Simulation summary

According to WC, monoclinic Sn3S2Se (C2/c, #15) has a formation energy of -0.5 eV per atom.

At the r²SCAN level, CoGe2 (I4/mmm) shows a formation energy of 0.4 eV per atom.

At the revTPSS level, orthorhombic Hf3BN2 (Immm, #71) (remark: doubtful: it includes the strain energy of another functional's geometry) shows a formation energy of -1.5 eV per atom.

According to rVV10, trigonal HfMoS2Te2 (P3m1, #156) has a formation energy of -0.7 eV per atom.

According to LDA, triclinic InHO (P-1, #2) (remark: doubtful: it relaxed to a cell whose proportions differ from the given one's by over 8%) has a formation energy of -1.0 eV per atom.

At the SevenNet-0 (machine-learned potential) level, trigonal Rh2Pt7 (P-31m, #162) shows a formation energy of 0.0 eV per atom.

According to r²SCAN, trigonal Sn3Ni2 (P-3m1, #164) has a formation energy of 0.0 eV per atom.

At the revTPSS level, tetragonal Cd3Hg2S4Se (I-4m2, #119) (remark: doubtful: it includes the strain energy of another functional's geometry) shows a formation energy of -0.4 eV per atom.

According to r²SCAN, orthorhombic BaCoO2 (Cmme, #67) (remark: doubtful: it includes the strain energy of another functional's geometry) has a formation energy of -2.0 eV per atom.

According to PET-MAD-S 1.6 (machine-learned potential), hexagonal HfTiP (P-62m, #189) has a formation energy of -1.2 eV per atom.

According to SevenNet-l3i5 (machine-learned potential), tetragonal Au2SnSb (P4/mmm, #123) has a formation energy of -0.1 eV per atom.

At the r²SCAN+rVV10+SOC level, monoclinic Ga2Te2ClBr (Cm, #8) shows a formation energy of -0.8 eV per atom.

At the r²SCAN level, tetragonal Ti2CrIr2CuGa2 (P-4m2, #115) (remark: doubtful: it includes the strain energy of another functional's geometry) shows a formation energy of -0.6 eV per atom.

At the MS-B86bl level, hexagonal Sr3Ca3As4N2 (P-62m, #189) shows a formation energy of -0.7 eV per atom.

At the r²SCAN+rVV10 level, tetragonal Cr2NiIr5 (I4/mmm, #139) shows a formation energy of -0.2 eV per atom.

At the LDA level, RhSBr (P3m1) shows a formation energy of -0.7 eV per atom.

At the TPSS level, tetragonal Ti2InSi (P4/mmm, #123) shows a formation energy of -0.4 eV per atom.

According to PBEsol, cubic ZrFePb2O6 (Fm-3m, #225) (remark: doubtful) has a formation energy of -1.9 eV per atom.

At the r²SCAN level, Mg2CdS2Te (Cmc21) shows a formation energy of -1.2 eV per atom.

At the LAK level, orthorhombic CaB2S4 (Cccm, #66) shows a formation energy of -1.1 eV per atom.

According to MACE-MPA-0 (machine-learned potential), Co5Ru4Ni (P3m1) has a formation energy of 0.1 eV per atom.

According to LDA, rhombohedral BaAl2ZrO6 (R32, #155) (remark: doubtful: it includes the strain energy of another functional's geometry) has a formation energy of -3.3 eV per atom.

Experiment gives In2Te3 (F-43m) a formation enthalpy of -45.8 kcal/mol, or -0.397 eV/atom (298 K). According to LDA, orthorhombic In2Te3 (Imm2, #44) (remark: doubtful: it includes the strain energy of another functional's geometry) has a formation energy of -0.2 eV per atom.

At the optB88-vdW level, tetragonal ScAuHg (P4/mmm, #123) shows a formation energy of -0.7 eV per atom.